Task: estimate the PBEsol on r2SCAN geometries result for the recoil ejection of Cl from the surface of Si(111), with one H on each top Si atom, then modified (H replaced by Cl: 5.2 per nm²) (kick along the outward normal to the Cl atom, which has 1 Cl-Si bond to the surface and is outermost, 1.15 nm² cell at 0 K) (remark: the same calculation in r2SCAN missed its lab check on differences between elements' cohesive energies).
Answer: neutral Cl removal energy at frozen geometry 4.35 eV

Task: estimate the RPBE on r2SCAN geometries result for the recoil ejection of F from the surface of SiO₂ in the α-cristobalite phase with 4.9 F atoms per nm² on its (101) facet (kick 25° from the outward normal at a random open azimuth to the F atom, which has 1 F-Si bond to the surface and is outermost, 1.63 nm² cell at 0 K) (remark: not checked against measurements).
Answer: neutral F removal energy at frozen geometry 6.74 eV

Task: estimate the PBEsol on r2SCAN geometries result for the recoil ejection of GeH from the surface of Si0.5Ge0.5(100), with OH on each dimer's Si and H on its Ge, on alternate sides of the row (kick along the outward normal to the group GeH as a whole, which has 1 Ge-Ge and 2 Ge-Si bonds to the surface and whose Ge lies 2.12 Å below the highest atom, 1.22 nm² cell at 0 K) (remark: not checked against measurements).
Answer: unrelaxed removal energy of neutral GeH (all atoms fixed) 6.01 eV

Q: What does HSE06 on r2SCAN geometries give for the recoil ejection of H from the surface of β-Si3N4(0001) with 6.0 NH2 and 6.0 NH per nm² (kick along the outward normal to the H atom, which has 1 H-N bond to the surface and is outermost, 1.50 nm² cell at 0 K) (remark: not checked against measurements)?
A: The neutral H removal energy at frozen geometry is 4.97 eV.